{"compound": "rhombohedral Al4CdSb4S", "space_group": "R3m, no. 160", "method": "r2SCAN+rVV10", "bulk modulus [GPa]": 57}
{"compound": "hexagonal Co2SbTe2", "space_group": "P6_3/mmc, no. 194", "method": "r2SCAN+rVV10", "bulk modulus [GPa]": 64}
{"compound": "tetragonal AlInSb2", "space_group": "P-4m2, no. 115", "system": "start: r²SCAN, carriers: electrons", "method": "G0W0 from r2SCAN, with spin-orbit coupling where it matters, at 300 K", "density-of-states mass of the electrons by G0W0 [mₑ]": 0.11}
{"compound": "HgZn3Te4", "space_group": "I-42m", "method": "an optimally tuned hybrid with spin-orbit coupling", "calculated band gap [eV]": 1.6}
{"compound": "tetragonal In2CdGeN4", "space_group": "I-42m, no. 121", "method": "r2SCAN+rVV10", "shear modulus [GPa]": 62, "Young's modulus [GPa]": 165}
{"compound": "KLa2NbO6", "space_group": "C2/m", "method": "HSE", "static dielectric constant": 15}
{"compound": "ScB12", "space_group": "Fm-3m", "method": "r²SCAN", "net magnetic moment [μB/atom]": 0.0}
{"compound": "triclinic Co5Fe5Mo2Y", "space_group": "P-1, no. 2", "method": "r²SCAN", "shear modulus [GPa]": 61, "Young's modulus [GPa]": 162}